Calculated properties

| Compound | Space group | System | Functional | Remark | Energy of substitution [eV] |
|---|---|---|---|---|---|
| Tl5Nb2S4Cl9 | Immm | Cd incorporated on the Tl sublattice (6-fold site), 1/10 substitution | PBEsol | - | 1.09 |
| Ni5Pt6Mo | Cmmm | Cu incorporated on the Pt sublattice (next to 2 Mo, 6 Ni and 4 Pt), 1/18 substitution | r2SCAN | doubtful | 0.36 |
| CdAs2 | I4122 | Sr substituting for Cd, 1 in 16 | r2SCAN | - | -1.69 |
| Hf2TiGeO8 | Cmmm | In substituting for Ge, 1 in 4 | optPBE-vdW | doubtful: it includes the strain energy of another functional's geometry | 1.30 |
| Al5Zn2Sr | Immm | Cd incorporated on the Al sublattice (7-fold site), 1/20 substitution | r2SCAN+D4+SOC | doubtful: it includes the strain energy of another functional's geometry | -0.01 |
| GaIn5As5Sb | Cm | S incorporated on the As sublattice (site 1 of 5), 1/15 substitution | HSE06 | doubtful | 0.43 |
| double perovskite strontium aluminum tantalate | - | H incorporated on the O sublattice, 1/24 substitution | PBEsol | doubtful | 5.96 |
| ZrNa2Ge2O7 | P-1 | N incorporated on the O sublattice (site 4 of 7), 1/14 substitution | r2SCAN | - | 5.00 |
| barium aluminum tantalate (Ba2AlTaO6) | R-3m | Ti incorporated on the Al sublattice (site 1 of 2), 1/4 substitution | PET-OMat-S (machine-learned potential) | - | -0.38 |
| Y2FePt3Ge4 | P-4m2 | Pd substituting for Pt (4-fold site), 1 in 12 | HSE06 | - | 0.49 |
| ordered Sn0.375Ge0.375Si0.25 | Pmm2 | Tl incorporated on the Sn sublattice (next to 4 Si), 1/12 substitution | LDA | doubtful: it includes the strain energy of another functional's geometry | 0.73 |
| Rh2La5Ge | Fmmm | Ga incorporated on the Ge sublattice, 1/4 substitution | MACE-MPA-0 (machine-learned potential) | - | 0.54 |
| magnesium orthosilicate (Mg2SiO4) | Cmc21 | Re incorporated on the Si sublattice, 1/6 substitution | HSE06 | doubtful: it includes the strain energy of another functional's geometry | 4.69 |
| CoPdGe | P-62m | Fe incorporated on the Co sublattice, 1/9 substitution | PBEsol | not the ground state | -0.11 |
| M-type lutetium tantalate | C2/c | Pt incorporated on the Ta sublattice, 1/4 substitution | PBEsol | - | 9.99 |
| ZnAu2Mg4 | R-3m | Al incorporated on the Zn sublattice, 1/7 substitution | PBEsol | - | 0.22 |
| Ga3RuMg2 | R-3m | Al incorporated on the Ga sublattice, 1/12 substitution | optPBE-vdW | doubtful: it includes the strain energy of another functional's geometry | -0.20 |
| Ca2Al2O5 | Ima2 | Cu substituting for Ca, 1 in 8 | SevenNet-l3i5 (machine-learned potential) | - | 6.05 |
| Al6N2P3As | Cm | Pb incorporated on the Al sublattice (site 6 of 6), 1/18 substitution | r2SCAN+rVV10 | - | 3.47 |
| Ag2InAsTe4 | I-4 | Bi substituting for As, 1 in 4 | PET-OMat-S (machine-learned potential) | - | -0.53 |
| Fe4Al3B2 | P4/mmm | Sn substituting for Al (next to 2 Al, 4 B and 8 Fe), 1 in 12 | OFR2 | doubtful: it includes the strain energy of another functional's geometry | 3.33 |
| ordered Zr0.5Ti0.5Se2 | P2/m | Ta incorporated on the Zr sublattice, 1/4 substitution | vdW-DF-cx | doubtful: it includes the strain energy of another functional's geometry | 1.59 |
| copper germanium sulfide (Cu2GeS3) | Imm2 | Bi incorporated on the Ge sublattice, 1/5 substitution | r2SCAN+D3(BJ)-ATM | doubtful: it includes the strain energy of another functional's geometry | 0.66 |
| alpha-strontium metasilicate | C2/c | Co incorporated on the Si sublattice (site 2 of 2), 1/6 substitution | r2SCAN | - | 7.29 |
| Au5In | P4/mmm | Pb substituting for In, 1 in 4 | PBEsol | - | 0.69 |
| ordered Ge0.25Si0.75 | P-4m2 | Sn incorporated on the Si sublattice (site 3 of 4), 1/24 substitution | r2SCAN | - | 0.55 |
| lutetium trifluoride (LuF3) | Pm-3m | O incorporated on the F sublattice, 1/24 substitution | PBEsol | - | 4.27 |
| SnGe6 | Imm2 | Al incorporated on the Ge sublattice (site 2 of 7), 1/24 substitution | r2SCAN | - | 0.12 |
| Co2BaS3 | Cmcm | I incorporated on the S sublattice (4-fold site), 1/12 substitution | HSE06 | doubtful: it includes the strain energy of another functional's geometry | 1.76 |
| RhTi2Si2 | P4/mbm | Ga incorporated on the Si sublattice, 1/12 substitution | PET-OMat-S (machine-learned potential) | - | 0.92 |
| Ga7InTe3Se5 | P3m1 | S incorporated on the Se sublattice (site 3 of 5), 1/15 substitution | r2SCAN+D3(BJ) | - | -0.13 |
| RbNbS3 | Cm | Bi substituting for S (site 3 of 4), 1 in 18 | PBEsol | - | 1.82 |